DFT results

## Ru(0001), with a quarter layer of O in hcp hollows (2×2), C atom (bonded to 3 H and C; one of 2 alike) of intact adsorbed iPrOH, coverage 0.99 per nm²
RPBE ΔSCF on r²SCAN+rVV10 geometries results
remark: not checked against measurements; the hole is probably overscreened in this small cell
core-level C 1s binding-energy shift (relative to C bonded to 3 H and C in gaseous iPrOH, after adding the adsorbate-free surface's work function): -0.26 eV

## dried amorphous SiO2, with strained, exposed Si and 1.4 free OH per nm², C atom (in C3H5O2; bonded to 2 H and 2 C) of reacted EtCOOH (split into C3H5O2 (on Si) and H (on O)), coverage 0.69 per nm²
r²SCAN ΔSCF on r²SCAN+rVV10 geometries results
remark: not checked against measurements; one small patch, and a learned potential made the glass; the surface is metastable, as it has a lower form; other products may be lower
core-level C 1s binding-energy shift (relative to C bonded to 2 H and 2 C in gaseous EtCOOH): 0.03 eV
initial-state part of the C 1s shift (relative to C bonded to 2 H and 2 C in gaseous EtCOOH): 0.65 eV
final-state (screening) part of the C 1s shift (relative to C bonded to 2 H and 2 C in gaseous EtCOOH): -0.62 eV

## clean TiN(100) surface, C atom (bonded to 2 H, O and C) of intact adsorbed BuOH, at a coverage of 0.86/nm²
PBEsol ΔSCF on r²SCAN+rVV10 geometries results
remark: not checked against measurements; the hole is probably overscreened in this small cell
core-level C 1s binding-energy shift (relative to C bonded to 2 H, O and C in gaseous BuOH, after adding the adsorbate-free surface's work function): -1.43 eV

## pristine p(2×2)-reconstructed Si(100) with buckled dimers, C atom (bonded to 3 H and N) of intact adsorbed HNEtMe, at a coverage of 0.85/nm²
HSE06 ΔSCF on r²SCAN+rVV10 geometries results
remark: not checked against measurements
core-level C 1s binding-energy shift (relative to C bonded to 3 H and N in gaseous HNEtMe): 0.10 eV